First-principles data

Calculations on MgZr4N6 in C2/m (temperature: 300) with r²SCAN yield a largest eigenvalue of κ_lat (r2SCAN, phonon BTE, T = 300 K) of 5.84 W/mK, a κL (avg., isotopically pure, 300 K, r2SCAN-BTE) of 5.05 W/mK, a 4ph scattering rate Γ_4ph normalised by the total rate for heat-carrying modes at room temperature (BTE with r2SCAN force constants) of 18.4 %, a κ-weighted median phonon MFP (r2SCAN, BTE, 300 K) of 50.0 nm, a lattice thermal conductivity κa at room temperature from r2SCAN BTE calculations of 4.38 W/mK and a κph(300 K) parallel to b from the Peierls–Boltzmann equation at the r²SCAN level of 5.13 W/mK.
Calculations on Ti5InGaC3 in R3m with PBEsol yield a B0 of 158 GPa.
Calculations on a (210)-oriented cubic Sr2TiTaO6 surface in Fm-3m, #225 with r2SCAN+rVV10 yield a surface energy γ of 1.8 J m⁻².
Calculations on TlBi2 in P6/mmm with r2SCAN+rVV10 yield an elastic modulus of 34 GPa.
Calculations on the (01-11) surface of LiPbAt3 in P3m1 with r2SCAN+rVV10 (remark: perhaps lowered by a distortion) yield a surface energy γ of 0.3 J m⁻².
Calculations on cubic Gd3Co8 in Im-3m, #229 with a learned potential, quasi-harmonic to first order, on a structure that the potential relaxed and DFT didn't yield a thermal expansion coefficient along the c axis at room temperature from a machine-learned potential of 10.9 ppm/°C.
Calculations on Mg3AlN3 in R3m (gap: own, wavelength: 193, period: 100, width: 30, height: 150) with r2SCAN, with independent particles yield a thin-film refractive index (n) at λ = 193 nm of 2.23 and an Im(ñ) of the film at 193 nm of 1.04.
With r²SCAN, we obtain for behierite (TaBO4) a mean linear thermal expansion coefficient at room temperature within the full quasi-harmonic approximation (r2SCAN) of 3.1 ppm/°C, a degree of cancellation of the positive thermal expansivity contribution by negative-γ phonon modes at room temperature (r2SCAN meta-GGA) of 2 % and a ratio of lattice thermal conductivity to coefficient of linear thermal expansion at room temperature (r2SCAN) of 15.04 MW/m.